According to r2SCAN+rVV10, ML PtTe<sub>2</sub>/AuIn<sub>2</sub>(111) has a unrelaxed work of separation of 0.612 J/m², a spacing of 2.69 Å, a work function of the contact of 4.19 eV and a change of vacuum level on adding the sheet of 0.312 eV.
According to r2SCAN+rVV10, a fcc Au(111)/trigonal SrMg<sub>2</sub>Sb<sub>2</sub>(0001) junction has a shortest distance across of 2.58 Å and an interface dipole of 1.81 eV.
According to r2SCAN+rVV10 with HSE06 band edges, cubic Na<sub>2</sub>S(110)/tetragonal SrAu<sub>2</sub>O<sub>4</sub>(112) has a valence offset (film less substrate) of 0.631 eV and a conduction offset (film less substrate) of 1.09 eV.
At the r2SCAN+rVV10 with HSE06 band edges level, Fm-3m Rb2PbCl6(111) on Fm-3m Cs2SnCl6(111) shows a valence offset (film less substrate) of 0.103 eV and a conduction offset (film less substrate) of -1.54 eV.
According to r2SCAN with HSE06's edges, CsLaO2 (R-3m) (partner: Al(001)) has a Schottky barrier for electrons against Al(001) by r2SCAN with HSE06's edges of 0.54 eV and a Schottky barrier for holes against Al(001) by r2SCAN with HSE06's edges of 3.44 eV.
According to r2SCAN, ScSi on InP(001) has an interface energy of -1.20 J/m².
According to r2SCAN+rVV10 with HSE06 band edges, cubic LiBr(100)/spinel MgIn<sub>2</sub>S<sub>4</sub>(100) has a valence offset (film less substrate) of 0.118 eV and a conduction offset (film less substrate) of 3.52 eV.
According to r2SCAN+rVV10, a cubic CoSi<sub>2</sub>(111)/anti-Ruddlesden-Popper Ca<sub>4</sub>P<sub>2</sub>O(001) junction (remark: this method failed a lab check: work of separation) has a work of separation of 1.22 J/m².
According to r2SCAN, Ti7SnO (P3m1) has an energy of formation of -0.78 eV/atom.
At the HSE06 + spin-orbit coupling level, the CdTe–Hg<sub>0.375</sub>Cd<sub>0.625</sub>Se<sub>0.5625</sub>Te<sub>0.4375</sub> heterointerface, pseudomorphic on CdTe(001) shows an electron barrier from the first layer into the second of -0.841 eV, a hole barrier from the first layer into the second of -0.0100 eV, a calculated first layer's gap of 1.27 eV and a calculated second layer's gap of 0.416 eV.
According to r2SCAN+rVV10 with HSE06 band edges, rhombohedral CuAlO<sub>2</sub>(01-12)/hexagonal CdS(10-10) has a valence offset (film less substrate) of 0.493 eV and a conduction offset (film less substrate) of 1.80 eV.
At the r2SCAN+rVV10 with HSE06 band edges level, rhombohedral CaCO<sub>3</sub>(10-11)/α-BiNbO<sub>4</sub>(010), coincidence cell 2 shows a valence offset (film less substrate) of -0.536 eV and a conduction offset (film less substrate) of 2.46 eV.
At the r2SCAN level, the (01-12) surface of Lu<sub>2</sub>AgGa<sub>3</sub> (P3m1) shows a surface energy of 1.29 J/m2.
At the r2SCAN level, the (20-1) surface of In<sub>4</sub>GaN<sub>5</sub> (P2<sub>1</sub>) shows a surface energy of 1.50 J/m2.
According to r2SCAN+rVV10 with HSE06 band edges, rhombohedral InF<sub>3</sub>(0001)/fluorite CaF<sub>2</sub>(111) has a valence offset (film less substrate) of -0.818 eV and a conduction offset (film less substrate) of -3.87 eV.
At the r2SCAN+rVV10 level, Ir(001) on baddeleyite-type HfO<sub>2</sub>(001) shows a spacing of 1.49 Å.
At the r2SCAN level, Al<sub>3</sub>Ca/HfO<sub>2</sub> (remark: a learned potential made the glass) shows a work function of the parted electrode of 2.79 eV and a unrelaxed work of separation of 2.04 J/m².
At the r2SCAN+rVV10 level, Pm-3m NdZn(110) on P42/mnm ZnF2(100) shows a shortest distance across of 2.26 Å and an interface dipole of -1.38 eV.
At the r2SCAN level, the (311) surface of Zr6In2N (Fm-3m) shows a work function of 3.65 eV.
According to HSE06, LiZn<sub>2</sub>InO<sub>4</sub> (R-3m) has a calculated band gap of 2.93 eV.
At the r2SCAN+rVV10 level, Pnma SrHfO3(001) on Pnnm RuSb2(010) shows a work of separation of 0.911 J/m², a shortest distance across of 2.15 Å and an interface dipole of -1.19 eV.
According to r2SCAN+rVV10, P63/mmc Co(0001) on Fm-3m MgS(100) (remark: this method failed a lab check: work of separation) has a work of separation of 1.15 J/m².
According to r2SCAN+rVV10, a δ-Ni<sub>2</sub>Si(100)/cubic CuI(110) junction has a shortest distance across of 2.30 Å and an interface dipole of 0.149 eV.
According to r2SCAN+rVV10, monolayer PtTeS stacked on monolayer HfSSe has a binding energy of 14.6 meV/Å², a spacing of 3.32 Å and an interface dipole of 0.106 eV.
According to r2SCAN+rVV10, P42/mnm MgF2(110) on R-3m CuInO2(01-12) has a work of separation of 0.535 J/m², a shortest distance across of 2.21 Å and an interface dipole of 0.543 eV.
At the r2SCAN+rVV10 with HSE06 band edges level, orthorhombic AlGaN<sub>2</sub>(010) [wurtzite (10-10)] covered by monoclinic NbAs<sub>2</sub>(001) (remark: this method failed a lab check: a barrier's change between two metals on one substrate) shows an electron barrier of 2.07 eV and a hole barrier of 2.32 eV.
According to r2SCAN+rVV10, a cubic SrCl<sub>2</sub>(111)/monoclinic Te<sub>2</sub>O<sub>5</sub>(10-1) junction has a work of separation of 0.448 J/m², a shortest distance across of 2.68 Å and an interface dipole of 0.240 eV.
According to a dielectric-dependent hybrid + spin-orbit coupling, K0.5Na0.5SbO3/PbTiO3 on La0.5Y0.5Ga0.25Sc0.75O3(001) has a hole barrier from the first layer into the second of -1.66 eV, a calculated first layer's gap of 2.19 eV and a calculated second layer's gap of 2.43 eV.
At the r2SCAN+rVV10 level, a cubic AgBr(100)/β-SiB<sub>3</sub>(010) junction shows a shortest distance across of 2.15 Å.
According to r2SCAN+rVV10, a fcc Au(110)/cubic BaZrO<sub>3</sub>(100) junction, coincidence cell 3 (remark: this method failed a lab check: work of separation) has a work of separation of 1.17 J/m².
According to r2SCAN+rVV10, Al<sub>2</sub>CO (Pna2<sub>1</sub>) has a density of 3.07 g/cm³, an energy above competing phases of 88 meV/atom and a cohesive energy of 5.96 eV/atom. As measured, Al2CO (wurtzite, P63mc) has a density of 3.09 g/cm³ (X-ray density).
At the r2SCAN level, Ti/HfO<sub>2</sub> (remark: a learned potential made the glass) shows a work function of the parted electrode of 3.60 eV and a unrelaxed work of separation of 4.19 J/m².